First-principles data

According to HSE, C10H7Cu3I2N2S (C2/m) has a calculated smallest direct band-gap energy Eg,dir of 2.52 eV, a calculated Eg (with SOC) of 2.37 eV and a calculated direct gap Eg,dir with spin-orbit coupling included of 2.47 eV.